First-principles data

When an aluminum substitutional on lead (site 3 of 3) in Pb4Hf3TiO12 (Pm, #6) (1 in every 8 substituted) is calculated with r2SCAN, the total spin moment per cell is 1 Bohr magnetons and the highest spin moment of any atom is 0.132 Bohr magnetons.
We ran r2SCAN on a barium substitutional on potassium (site 1 of 2) in K3Ta2PbO9 (P-3m1, #164) (1 in every 6 substituted) and found that its electronic DOS in a window of about ±0.4 eV centered on the Fermi energy is 0.374 states/eV per atom.
We ran PBEsol on neutral boron on the nickel site (site 2 of 3) in Ni7B3 (P63mc, #186) (40-atom supercell, Ni-rich conditions) and found that its defect formation enthalpy ΔH_f is 2.93 eV.
When neutral aluminum on the germanium site (site 1 of 2) in Al2Ge2O7 (P21/m, #11) (44-atom supercell, referenced to the pure elements) is calculated with MS-B86bl (remark: doubtful: it includes the strain energy of another functional's geometry), the defect formation enthalpy ΔH_f is -1.92 eV.
When a (100)-oriented HgZn2Te3 surface (I-4m2, #119) (4.4 Å thin film) is calculated with HSE06, the theoretical lowest direct band-gap energy E_dir is 2.426 eV.
We ran PBEsol on a (11-20)-oriented Sc2InSe surface (R-3m, #166) (3.6 Å thin film) and found that its electronic DOS in a window of about ±0.2 eV centered on the Fermi energy is 1.244 states/eV per atom.
When a neutral missing silver atom (site 2 of 2) in Ag2GaAlO4 (I-4, #82) (32-atom supercell, referenced to the pure elements) is calculated with BEEF-vdW (remark: doubtful: it includes the strain energy of another functional's geometry), the defect formation enthalpy ΔH_f is 0.78 eV.
We ran PBEsol on a (10-10)-oriented Rb2Sb2Al2O7 surface (P-3m1, #164) (14.8 Å thin film) and found that its E_vac − E_CBM is 3.98 eV.
We ran LDA+SOC on a freestanding sheet of NbMoSe2Te2 (Cm, #8) (layer count 1) and found that its theoretical energy gap is 0.00 eV.
We ran HSE06 on a (111)-oriented Ca2RuH6 surface (Fm-3m, #225) (16.4 Å thin film) and found that its slab thickness between the outermost nuclei is 14.44 Å and its shortest interatomic contact is 1.703 Å.
We ran MS-PBEl on an indium substitutional on iridium in L12 TaIr3 (1 in every 24 substituted) (remark: doubtful: it includes the strain energy of another functional's geometry) and found that its energy of substitution is 2.05 eV.
We ran r2SCAN on Ta substituting for Y (15-fold site) in Y5Si3 (P63/mcm) (1 in 20) and found that its energy of substitution is 2.12 eV.
When a neutral hydrogen interstitial defect in NaIrPb2O6 (R3, #146) (40-atom supercell, referenced to the pure elements) is calculated with PET-OMat-S (machine-learned potential), the defect formation enthalpy ΔH_f is -0.77 eV.
When Ta2Ti3Nb4 (Fmmm, #69) is calculated with HSE06, the volume is 17.7 Å³/atom.
We ran WC on a copper substitutional on nickel (next to 4 Fe, 4 Ni and 4 Pt) in MnFe2Pt2Ni5 (P4/mmm, #123) (20% Cu-doped) and found that its electronic DOS in a window of about ±0.4 eV centered on the Fermi energy is 1.173 states/eV per atom, its DOS spin polarization near E_F is -20.01 %, its total spin moment per cell is 10.87 Bohr magnetons and its highest spin moment of any atom is 2.978 Bohr magnetons.
When the (100) surface of In2AlSb3 (Pmmn) (5.0 Å film) is calculated with PBEsol (remark: doubtful), the work function is 4.43 eV.
We ran TM on GaAl3P2Sb2 (Cm) (remark: doubtful: it includes the strain energy of another functional's geometry) and found that its formation energy per atom is -0.22 eV atom⁻¹.
When neutral bismuth on the phosphorus site in Ba5Bi2P (P-1, #2) (cell size N_atoms = 32) is calculated with HSE06, the electronic DOS in a window of about ±0.4 eV centered on the Fermi energy is 0.471 states/eV per atom.
We ran N12 on a (100)-oriented Ba4SbTe2Cl surface (I4/mmm, #139) (10.3 Å thin film) and found that its theoretical lowest direct band-gap energy E_dir is 0.777 eV.
We ran optB88-vdW on Ni substituting for Au in TiAu4Zn3 (P4/mmm) (1 in 16) (remark: doubtful: it includes the strain energy of another functional's geometry) and found that its energy of substitution is 0.14 eV.
We ran HSE06 on a neutral missing titanium atom in TiVO4 (Pmc21, #26) (24-atom supercell, referenced to the pure elements) (remark: doubtful: it includes the strain energy of another functional's geometry) and found that its defect formation enthalpy ΔH_f is 11.76 eV.
When a (010)-oriented Al4PAsSb2 surface (Cm, #8) (10.4 Å thin film) is calculated with PBEsol, the E_surf is 0.68 J m⁻².
We ran N12 on an antimony substitutional on bismuth in Pt5GaBi (P4/mmm, #123) (1 in every 4 substituted) and found that its electronic DOS in a window of about ±0.4 eV centered on the Fermi energy is 0.381 states/eV per atom.
We ran MS1 on TaNb3S8 (Immm, #71) (remark: doubtful: it includes the strain energy of another functional's geometry) and found that its formation energy per atom is -0.85 eV atom⁻¹.
We ran HSE06 on a sheet of Li2OsCl6 (R-3) (1 layer) (remark: doubtful) and found that its E_vac − E_CBM is 5.77 eV.
We ran BEEF-vdW on a platinum substitutional on tantalum in tantalum disulfide (R-3m, #166) (1 in every 8 substituted) and found that its electronic DOS in a window of about ±0.4 eV centered on the Fermi energy is 0.484 states/eV per atom.
We ran r2SCAN on a (10-10)-oriented Rb2PuCl6 surface (P-3m1, #164) (18.8 Å thin film) and found that its theoretical energy gap is 1.16 eV.
We ran r2SCAN on neutral iodine on the lead site (site 2 of 3) in Pb3TeO4I2 (C2, #5) (cell size N_atoms = 30) and found that its total spin moment per cell is 1 Bohr magnetons and its highest spin moment of any atom is 0.302 Bohr magnetons.
When a neutral missing vanadium atom (8-fold site) in V3Pd2 (I4/mmm, #139) (25-atom supercell, V-rich conditions) is calculated with TM (remark: doubtful: it includes the strain energy of another functional's geometry), the defect formation enthalpy ΔH_f is 2.92 eV.
We ran PBEsol on a scandium substitutional on niobium in L12 NbRu3 (Pm-3m, #221) (1 in every 8 substituted) and found that its electronic DOS in a window of about ±0.4 eV centered on the Fermi energy is 1.148 states/eV per atom.
When Ti4Mn16AlGa3 (P-43m, #215) is calculated with r2SCAN (remark: doubtful), the DOS spin polarization near E_F is 32.27 % and the highest spin moment of any atom is 1.257 Bohr magnetons.
When a slab model of the (010) surface of Ta5Ru (~14 Å thick ({110} of the parent cubic lattice), outermost Ta replaced by Nb) is calculated with AM05, the work function is 4.11 eV.